DFT results

Zn5S2SeTe2 in Cm, (010) surface, 8.1 Å film by r²SCAN+rVV10 => surface energy 0.5 J m⁻²
F5Nb2 in Im-3m, neutral native Nb interstitial, periodic cell with 42 atoms by HSEsol (remark: doubtful: the average over energy may be far from the value at the Fermi level itself, and can even change the other way) => density of states N(E) averaged over approximately E_F ± 0.4 eV 0.087 states/eV per atom